crystal & symmetry & case & method & ionisation energy [eV] \\
\hline
trigonal HfOTe(11$\bar{2}$0) surface & P3m1 & 5.3 Å film & optB88-vdW & 5.4 \\
tetragonal TaAlO$_{4}$(1 1 0) surface & I4$_{1}$md & 6.9 Å film & vdW-DF-C09 & 8.0 \\
monoclinic MgSiO$_{3}$(1 0 0) surface & C2/m & 10.4 Å film & HSE06@PBE & 7.9 \\
Ga6P3Sb2As & C2 & (100) surface, 12.3 Å film & GGA-PBE & 4.9 \\